Computed values

1. gaseous IrHF⁺, triplet, cation of: fluorohydridoiridium: ωB97X-D3(BJ) Ir–H separation 1.535 angstrom, Ir–F separation 1.795 angstrom, F–Ir–H angle 99 degrees
2. gaseous IrH⁺, quartet, cation of: iridium monohydride: ωB97X-D3(BJ) Ir–H separation 1.557 angstrom
3. gas-phase ligand exchange Ir(hfac)(CO)2 + AlH3 → IrH(CO)2 + AlH2(hfac), hfac: hexafluoroacetylacetonate: ωB97X-D3(BJ) r_Ir–H (new bond in product 1) 1.54 angstrom, MBO of the newly formed Ir–H bond in product 1 0.97, Hirshfeld charge of Ir in the first product -0.01 e, interatomic distance R(Al-O) of the newly created bond in the second product 1.87 angstrom, BO_Mayer(Al–O) of the new bond in product 2 1.28, Hirshfeld atomic charge of Al in the second reaction product 0.45 e
4. gaseous IrHCl2⁺, quartet, cation of: dichlorohydridoiridium: ωB97X-D3(BJ) Ir–H separation 1.543 angstrom, central atom–ligand distance d(Ir–Cl) 2.147 angstrom, bond angle ∠(Cl–Ir–Cl) 173 degrees, Cl–Ir–H angle 93 degrees
5. the transition state of the gas-phase ligand exchange IrH(CO)4 + Al(CH3)3 → Ir(CH3)(CO)4 + AlH(CH3)2, singlet path: ωB97X-D3(BJ) Ir-H distance (breaking bond) 2.58 angstrom, MBO(Ir–H) for the breaking bond 0.03, Al-C distance (breaking bond) 2.10 angstrom, MBO(Al–C) for the breaking bond 0.79, forming Ir–C bond length 2.78 angstrom, Mayer bond order of the forming Ir-C bond 0.16
6. gaseous IrHF2, name: difluorohydridoiridium: ωB97X-D3(BJ) Ir–H separation 1.546 angstrom, central atom–ligand distance d(Ir–F) 1.840 angstrom, bond angle ∠(F–Ir–F) 170 degrees, F–Ir–H angle 95 degrees
7. exchange reaction IrCl3(g) + BH3(g) → IrHCl2(g) + BH2Cl(g): ωB97X-D3(BJ) r_Ir–H (new bond in product 1) 1.54 angstrom, MBO of the newly formed Ir–H bond in product 1 0.98, Hirshfeld charge of Ir in the first product 0.21 e
8. exchange reaction Ir(CH2CHCH2)(CO)3(g) + BH3(g) → IrH(CO)3(g) + BH2CH2CHCH2(g): ωB97X-D3(BJ) r_Ir–H (new bond in product 1) 1.65 angstrom, MBO of the newly formed Ir–H bond in product 1 0.78, Hirshfeld charge of Ir in the first product -0.10 e, interatomic distance R(B-C) of the newly created bond in the second product 1.57 angstrom, BO_Mayer(B–C) of the new bond in product 2 1.07, Hirshfeld atomic charge of B in the second reaction product 0.10 e
9. gaseous IrH(PF3)4⁺, doublet, cation of: hydridotetrakis(trifluorophosphine)iridium: ωB97X-D3(BJ) Ir–H separation 1.626 angstrom, center-to-ligand d_min(Ir–P) 2.229 angstrom, max. central atom-ligand distance d(Ir-P) 2.289 angstrom, minimum bond angle θ(H–Ir–P) 81 degrees, largest H–Ir–P bond angle 174 degrees, min ∠P-Ir-P 97 degrees
10. gaseous IrH(chd)⁻, doublet, anion of: (1,3-cyclohexadiene)hydridoiridium: ωB97X-D3(BJ) central atom–ligand distance d(Ir–H) 1.680 angstrom, center-to-ligand d_min(Ir–C) 2.118 angstrom, max. central atom-ligand distance d(Ir-C) 2.160 angstrom, H-Ir-chd angle 154 degrees
11. gaseous IrH3, name: iridium trihydride: ωB97X-D3(BJ) central atom–ligand distance d(Ir–H) 1.534 angstrom, bond angle ∠(H–Ir–H) 90 degrees
12. gaseous IrH(PF3)⁺, doublet, cation of: hydrido(trifluorophosphine)iridium: ωB97X-D3(BJ) Ir–H separation 1.534 angstrom, Ir–P separation 2.128 angstrom, H–Ir–P angle 84 degrees